Simulation summary

Crystal	System	Functional	Eckart tunneling correction factor for the highest transition state at 100 °C	Eckart tunneling correction factor for the highest transition state at 200 °C	Eckart tunneling correction factor for the highest transition state at 300 °C	Eckart tunneling correction factor for the highest transition state at 400 °C
the gas-phase oxidative addition Rh(acac)(CO) + HF → RhH(acac)F(CO)	acac: acetylacetonate	ωB97M-V//ωB97X-D3(BJ)	2.2	1.6	1.4	1.3
the gas-phase oxidative addition IrCl(CO)2 + CH3OH → IrH(CH3O)Cl(CO)2	-	ωB97M-V//ωB97X-D3(BJ)	2.6	1.8	1.5	1.3
the gas-phase protolysis AlCl3 + CH3C(O)OH → Al(CH3C(O)O)Cl2 + HCl	-	ωB97M-V//ωB97X-D3(BJ)	1	1	1	1
metathesis reaction SiHCl3 + Ga(CH3)3 → SiCl3CH3 + GaH(CH3)2 in the gas phase	-	ωB97M-V//ωB97X-D3(BJ)	1	1	1	1
gas-phase ligand transfer Sn(N(CH3)2)4 + SiH2Cl2 -> Sn(N(CH3)2)3Cl + SiH2ClN(CH3)2	-	ωB97M-V//ωB97X-D3(BJ)	1	1	1	1
the gas-phase oxidative addition Rh(Me-amd)(CO)2 + CH4 → RhH(Me-amd)(CH3)(CO)2	Me-amd: N,N'-dimethylacetamidinate	ωB97M-V//ωB97X-D3(BJ)	2	1.5	1.3	1.2
metathesis reaction Ta(CH3)3I2 + Al(CH3)3 → Ta(CH3)4I + Al(CH3)2I in the gas phase	-	ωB97M-V//ωB97X-D3(BJ)	1	1	1	1
homogeneous gas-phase protolytic reaction between SiCl3CH3 and HCl producing SiCl4 and CH4	-	ωB97M-V//ωB97X-D3(BJ)	1.4	1.2	1.1	1.1
protonolysis reaction AlH(CH3)2 + (CH3)3CNH2 → Al((CH3)3CNH)(CH3)2 + H2 in the gas phase	-	ωB97M-V//ωB97X-D3(BJ)	1.4	1.3	1.2	1.1